{"compound": "amorphous InGaZnO4 (a-InGaZnO4)", "system": "Ga atom (neighbours O at 1.86, 1.87, 1.89, 1.92 and 2.13 Å; nearest metal Ga at 2.88 Å; 2.5 Å from the defect) at interstitial H (charge +1; as a hydroxyl; nearest metals Ga at 2.5 Å, In at 2.6 Å, In at 2.7 Å, In at 2.9 Å and Ga at 2.9 Å)", "method": "DFT (r2SCAN)", "remark": "such values missed their lab check; a learned potential made the glass; includes a lasting rearrangement of the glass", "C_Q(⁷¹Ga) [MHz]": 9.2, "asymmetry parameter η of the electric field gradient tensor": 0.31}
{"compound": "amorphous phase of In-Ga-Zn-O with 1:2:1 cation stoichiometry", "system": "Ga atom (bonded to 4 O; 3.37 Å from the defect) at interstitial H (charge +1; as a hydroxyl; nearest metals Zn at 2.4 Å, In at 2.6 Å, In at 2.6 Å, Ga at 2.9 Å and Ga at 3.0 Å)", "method": "HSE06 on r2SCAN geometries", "remark": "such values missed their lab check; a learned potential made the glass; the sign means little, as η is near 1", "C_Q(⁷¹Ga) [MHz]": 13.3}
{"compound": "amorphous Ga2O3 (a-Ga2O3)", "system": "Ga atom (neighbours O at 1.84, 1.85, 1.85 and 1.90 Å; nearest metal Ga at 2.82 Å; 2.01 Å from the defect) at an O vacancy (charge +2; the missing O was bonded to 3 Ga; nearest metals Ga at 2.0 Å, Ga at 2.1 Å, Ga at 2.7 Å, Ga at 3.0 Å and Ga at 3.0 Å)", "method": "HSE06 on r2SCAN geometries", "remark": "such values missed their lab check; a learned potential made the glass", "C_Q(⁷¹Ga) [MHz]": 32.0, "asymmetry parameter η of the electric field gradient tensor": 0.63}
{"compound": "amorphous phase of In-Ga-Zn-O with 4:2:3 cation stoichiometry", "system": "Ga atom (bonded to 4 O at 1.78 to 1.91 Å), pristine structure from quench run 5", "method": "r2SCAN with semicore states", "remark": "such values missed their lab check; a learned potential made the glass; the sign means little, as η is near 1", "C_Q(⁷¹Ga) [MHz]": -25.0}
{"compound": "amorphous phase of In-Ga-Zn-O with 1:3:2 cation stoichiometry", "system": "Ga atom (bonded to 4 O at 1.82 to 1.89 Å) (the lower in coupling of 2 such), pristine structure from quench run 2", "method": "DFT (r2SCAN)", "remark": "such values missed their lab check; a learned potential made the glass; the sign means little, as η is near 1", "C_Q(⁷¹Ga) [MHz]": 9.8, "asymmetry parameter η of the electric field gradient tensor": 0.91}
{"compound": "indium gallium oxide (amorphous, 1 In per 1 Ga)", "system": "Ga atom (bonded to 4 O; 3.45 Å from the defect) at an O vacancy (charge 0; the missing O was bonded to 3 In and 1 Ga; nearest metals Ga at 1.8 Å, In at 1.8 Å, In at 2.2 Å, In at 2.5 Å and Ga at 3.3 Å)", "method": "DFT (r2SCAN)", "remark": "such values missed their lab check; a learned potential made the glass", "C_Q(⁷¹Ga) [MHz]": 9.3, "asymmetry parameter η of the electric field gradient tensor": 0.89}
{"compound": "amorphous phase of In-Ga-Zn-O with 1:1:2 cation stoichiometry", "system": "Ga atom (bonded to 4 O; 3.25 Å from the defect) at an O vacancy (charge 0; the missing O was bonded to 1 Ga and 2 Zn; nearest metals Ga at 1.5 Å, Zn at 1.6 Å, Zn at 1.7 Å, Zn at 3.2 Å and Ga at 3.3 Å)", "method": "DFT (r2SCAN)", "remark": "such values missed their lab check; a learned potential made the glass", "C_Q(⁷¹Ga) [MHz]": 13.3, "asymmetry parameter η of the electric field gradient tensor": 0.69}
{"compound": "amorphous In-Ga-Zn oxide (In:Ga:Zn = 1:3:6)", "system": "Ga atom (bonded to 4 O; 3.43 Å from the defect) at interstitial H (charge +1; as a hydroxyl; nearest metals Zn at 2.5 Å, Zn at 2.7 Å, In at 2.7 Å, Zn at 2.7 Å and Ga at 2.8 Å)", "method": "LAK on r2SCAN geometries", "remark": "such values missed their lab check; a learned potential made the glass; includes a lasting rearrangement of the glass", "C_Q(⁷¹Ga) [MHz]": 20.7}
{"compound": "amorphous phase of In-Ga-Zn-O with 2:2:1 cation stoichiometry", "system": "Ga atom (bonded to 4 O at 1.85 to 1.89 Å), pristine structure from quench run 7", "method": "r2SCAN with semicore states", "remark": "such values missed their lab check; a learned potential made the glass", "C_Q(⁷¹Ga) [MHz]": 27.9}
{"compound": "amorphous In-Ga oxide (In:Ga = 1:5)", "system": "Ga atom (bonded to 5 O at 1.90 to 1.95 Å), defect-free, quenched sample 1", "method": "HSE06 on r2SCAN geometries", "remark": "such values missed their lab check; a learned potential made the glass", "C_Q(⁷¹Ga) [MHz]": 14.2}
{"compound": "amorphous phase of In-Ga-Zn-O with 1:1:4 cation stoichiometry", "system": "Ga atom (bonded to 4 O at 1.81 to 1.98 Å), pristine structure from quench run 2", "method": "DFT (r2SCAN)", "remark": "such values missed their lab check; a learned potential made the glass; the sign means little, as η is near 1", "C_Q(⁷¹Ga) [MHz]": -23.5, "asymmetry parameter η of the electric field gradient tensor": 0.96}